{"compound": "rhombohedral CeC3O6H3", "space_group": "#160", "system": "-1% biaxial strain in the (0001) plane", "method": "r²SCAN", "density of states within about 0.4 eV of the Fermi energy [states/eV per atom]": 0.222, "spin polarisation of the electronic states near the Fermi level [%]": 99.99, "maximum site-projected spin moment [Bohr magnetons]": 0.962}
{"compound": "LaYAl2O6", "space_group": "Imm2", "method": "r²SCAN", "remark": "without LO-TO splitting", "ω_max(Γ) [1/cm]": 763}
{"compound": "cubic ZrCo2", "space_group": "#227", "method": "RPBE", "density of states within about 0.2 eV of the Fermi energy [states/eV per atom]": 1.239}
{"compound": "hexagonal TaVN2", "space_group": "#187", "system": "+1% biaxial strain in the (0001) plane", "method": "PET-OMAD-S (machine-learned potential)", "strain energy per atom [meV/atom]": 3.858, "average in-plane stress (tensile positive) [GPa]": 6.409}
{"compound": "corundum-type Ti2O3", "system": "+1% biaxial strain in the (10-10) plane, other dimensions held", "method": "LDA", "strain energy per atom [meV/atom]": 3.476, "average in-plane stress (tensile positive) [GPa]": 5.434}
{"compound": "ordered W0.5Mo0.5Te2", "system": "two-dimensional structure", "method": "r²SCAN", "IP [eV]": 4.97}
{"compound": "brookite (TiO2)", "system": "+0.8% biaxial strain in the (010) plane", "method": "Buckingham (force field)", "strain energy per atom [meV/atom]": 0.809, "average in-plane stress (tensile positive) [GPa]": 1.540}
{"compound": "tetragonal NaLiSe", "space_group": "#129", "method": "GGA-PBEsol", "remark": "without LO-TO splitting", "ω_max(Γ) [1/cm]": 370}
{"compound": "hexagonal TiAl", "space_group": "#187", "system": "+1.6% biaxial strain in the (11-20) plane, other dimensions held", "method": "EAM (force field)", "strain energy per atom [meV/atom]": 4.122, "average in-plane stress (tensile positive) [GPa]": 2.248}
{"compound": "vacancy-ordered double perovskite Rb2SnBr6", "method": "r²SCAN", "mean atomic volume [Å³ per atom]": 34.5}
{"compound": "orthorhombic Cr2VO5", "space_group": "#63", "method": "PBE+U", "maximum site-projected spin moment [Bohr magnetons]": 2.950}
{"compound": "MoSSe", "system": "two-dimensional structure, +2% biaxial strain in its plane", "method": "HSE06@PBE", "calculated Eg [eV]": 1.99}
{"compound": "Zn2GaAl3O8", "space_group": "R-3m", "method": "MACE-MPA-0 (machine-learned potential)", "lowest zone-center optical phonon frequency (negative if imaginary) [1/cm]": 165.7}
{"compound": "monoclinic HfCl4", "space_group": "#13", "system": "+1.5% biaxial strain in the (001) plane, other dimensions held", "method": "PET-OMat-S+D3(BJ) (machine-learned potential)", "strain energy per atom [meV/atom]": 0.850, "average in-plane stress (tensile positive) [GPa]": 0.302}
{"compound": "Sn2GeSi", "space_group": "Pmm2", "system": "+0.75% biaxial strain in the (100) plane", "method": "GFN1-xTB (tight binding)", "strain energy per atom [meV/atom]": 1.050, "average in-plane stress (tensile positive) [GPa]": 0.682}
{"compound": "trigonal ordered Sc0.25In0.5Al0.25N", "space_group": "#156", "system": "on the lattice of ScIn2GaN4", "method": "r²SCAN", "lowest zone-center optical phonon frequency (negative if imaginary) [1/cm]": 71.98}